First-principles data

Co(0001), with a full layer of H in fcc hollows, reaction MoCl5 → MoCl4* + Cl*, 0.84 nm² cell
functional: r2SCAN+rVV10
remark: the saddle may be that of another motion
transition-state Bader charge of the reacting Mo atom: 1.85 e
transition-state Bader charge of the reacting Cl atom: -0.55 e

amorphous Ta2O5 with 4.7 OH per nm², carrying the product of O-H* + Mo(NtBu)2(NMe2)2 → O-Mo(NtBu)2(NMe2)* + HNMe2, reaction Mo(NtBu)2(NMe2)* + H2 → MoH(NtBu)2* + HNMe2, 1.27 nm² cell
functional: r2SCAN+rVV10
remark: one patch of a glass that a learned potential made; the reference surface relaxed to a lower form; the slab has a lower form
transition-state Bader charge of the reacting Mo atom: 2.28 e
transition-state Bader charge of the reacting N atom: -1.19 e

Mo(110) + (2×1)-O(3-fold hollow) at θ = 1/2, reaction Ru(EtCp)2 → C14H17Ru* + H* (by C-H scission, on the surface's metal atoms; Ru(EtCp)2 = bis(ethylcyclopentadienyl)ruthenium) at a full inhibitor layer of (dimethylamino)trimethylsilane (bound by SiMe3(NMe2) → SiC3H9* + C2H6N*; 1.1 per nm²), 1.82 nm² periodic slab model
functional: r2SCAN+rVV10
remark: an unconfirmed saddle; the inhibitors move aside, over an unknown barrier
transition-state Bader charge of the reacting Mo atom: 0.59 e
transition-state Bader charge of the reacting C atom: -0.35 e
transition-state Bader charge of the reacting H atom: -0.16 e

bare W(110), reaction MoO2Cl2 → MoOCl2* + O* at a full inhibitor layer of butanethiol (bound by BuSH → C4H9S* + ½ H2; 6.1 per nm²), 1.48 nm² cell
functional: r2SCAN+rVV10
remark: the inhibitors move aside, over an unknown barrier
transition-state Bader charge of the reacting Mo atom: 1.19 e
transition-state Bader charge of the reacting O atom: -1.14 e

native W oxide modelled as amorphous WO3 at an OH density of 4.1 nm⁻², after the reaction O-H* + MoO2Br2 → O-MoO2Br* + HBr, reaction MoO2Br* + H2 → MoHO2* + HBr, 1.46 nm² periodic slab model
functional: r2SCAN+rVV10
remark: one patch of a glass that a learned potential made
transition-state Bader charge of the reacting Mo atom: 2.55 e
transition-state Bader charge of the reacting Br atom: -0.29 e

amorphous Al2O3 surface bearing 7.2 OH groups per nm², reaction O-H* + MoCl5 → O-MoCl4* + HCl at a full inhibitor layer of pinacolborane (bound by HBpin + H* → BC6H12O2* + H2; 2.7 per nm²), 1.11 nm² periodic slab model
functional: r2SCAN+rVV10
remark: an unconfirmed saddle; one patch of a glass that a learned potential made; the slab has a lower form
transition-state Bader charge of the reacting Mo atom: 2.19 e

bare Ru(10-10), reaction MoCl5 → MoCl4* + Cl* at a full inhibitor layer of (dimethylamino)trimethylsilane (bound by SiMe3(NMe2) → SiC5H14N* + ½ H2; 2.2 per nm²), 0.92 nm² cell
functional: r2SCAN+rVV10
remark: r2SCAN+rVV10's magnetism here may be an artefact
transition-state Bader charge of the reacting Mo atom: 1.31 e
transition-state Bader charge of the reacting Cl atom: -0.52 e